Calculated properties

formula  space group  case  theory  result
(11-20)-oriented CdZn<sub>2</sub>STe<sub>2</sub> surface  P3m1  6.4 Å thick film  mBEEF  ionisation energy 5.86 eV
ordered Ba<sub>0.75</sub>Ca<sub>0.25</sub>Se  Cmmm  iodine substitutional on selenium (next to 5 Ba and 1 Ca), substitution level 1/16  r2SCAN  cell parameter a 9.206 angstrom; unit-cell edge length b 12.99 angstrom; c-axis length 4.597 angstrom; avg. dopant–NN distance (6 neighbors) 3.432 angstrom; per-atom volume change ΔV/V<sub>0</sub> 0.820 %
ordered Ba<sub>0.5</sub>Sr<sub>0.5</sub>Po  P4/mmm  -  HSE12s  theoretical VBM–CBM gap 2.08 eV
n = 2 Ruddlesden–Popper Sr<sub>3</sub>Ti<sub>2</sub>O<sub>7</sub>  -  hafnium substitutional on strontium (9-fold site), doped with 16.7% hafnium  r2SCAN  cell parameter a 3.905 angstrom; c-axis length 20.26 angstrom; per-atom volume change ΔV/V<sub>0</sub> -0.263 %
TaPd2  Immm  Fe substituting for Pd, 1 in 18  PBEsol  DOS near E<sub>F</sub> (about ±0.4 eV) 0.656 states/eV per atom; spin polarization ratio near the Fermi energy -10.46 %; net spin magnetisation per cell 1.694 Bohr magnetons; maximum atom-resolved spin moment 1.922 Bohr magnetons
Ti<sub>3</sub>CrRu<sub>4</sub>  P4/mmm  -  r2SCAN  DOS near E<sub>F</sub> (about ±0.2 eV) 0.499 states/eV per atom; spin polarization ratio near the Fermi energy 61.86 %; maximum atom-resolved spin moment 2.581 Bohr magnetons
Nb<sub>18</sub>SeS<sub>17</sub>  R3m  -  r2SCAN  DOS near E<sub>F</sub> (about ±0.4 eV) 0.581 states/eV per atom
cadmoselite (CdSe)  -  gallium substitutional on cadmium, substitution level 1/18  r2SCAN  cell parameter a 4.335 angstrom; c-axis length 7.079 angstrom; per-atom volume change ΔV/V<sub>0</sub> -0.190 %